Calculations on Zn₂HfSc in No. 225 with r²SCAN-L yield a density of states within about 0.2 eV of the Fermi level of 0.854 states/eV per atom and a mean Fermi velocity of 2.625 10⁵ m/s.

With PBEsol, we obtain for the (101) surface plane of manganese aluminum in No. 123 (6.4-Å-thick slab) a density of states within about 0.2 eV of the Fermi level of 0.767 states/eV per atom, a spin polarisation near the Fermi level of -33.31 % and a largest spin moment on one atom of 2.776 μB.

With r2SCAN, we obtain for the (110) surface plane of Al₂AuSc₃ in No. 123 (4.8-Å-thick slab) a density of states within about 0.2 eV of the Fermi level of 1.069 states/eV per atom.

With BEEF-vdW, we obtain for the (101̄1) surface plane of CoRh₄ in No. 166 (4.6-Å-thick slab) a density of states within about 0.2 eV of the Fermi level of 1.633 states/eV per atom, a spin polarisation near the Fermi level of -20.35 % and a largest spin moment on one atom of 1.873 μB.

With LDA, we obtain for the (110) surface plane of In₂ZnZr₃ in No. 123 (8.7-Å-thick slab) a density of states within about 0.2 eV of the Fermi level of 1.008 states/eV per atom.

With HSE06, we obtain for the (101) surface plane of Pt₅V₄Nb in No. 123 (10.7-Å-thick slab) (remark: doubtful: the cells may differ in a second way, such as a distortion that only some of them made, so their differences needn't come from the stated change) a density of states within about 0.2 eV of the Fermi level of 0.582 states/eV per atom.

Calculations on the (100) surface of La2Rh2Pd in Immm (6.9 Å film) with PBEsol yield a density of states within about 0.2 eV of the Fermi level of 0.824 states/eV per atom.

With r2SCAN, we obtain for the (101) surface of Cu2P in P4/nmm (12.2 Å film) a density of states within about 0.2 eV of the Fermi level of 0.299 states/eV per atom.

With HSE06, we obtain for the (100) surface plane of GaZnNb in No. 129 (3.7-Å-thick slab) (remark: doubtful) a density of states within about 0.2 eV of the Fermi level of 0.519 states/eV per atom.

With HSE12s, we obtain for the (101) surface plane of Nb₂Si in No. 140 (7.8-Å-thick slab) a density of states within about 0.2 eV of the Fermi level of 0.632 states/eV per atom.

With r2SCAN, we obtain for the (110) surface plane of AgAu₄Ni in No. 123 (8.1-Å-thick slab) a density of states within about 0.2 eV of the Fermi level of 0.681 states/eV per atom.

Calculations on Nb3Au2 in I4/mmm with HSE06 yield a density of states within about 0.2 eV of the Fermi level of 0.517 states/eV per atom.